Computed values

With DFT-PBEsol, we obtain for ordered Cs0.5Rb0.5F2 [I41/amd, no. 141] (remark: doubtful) a hole effective mass mh* harmonically averaged over directions of 0.893 mₑ.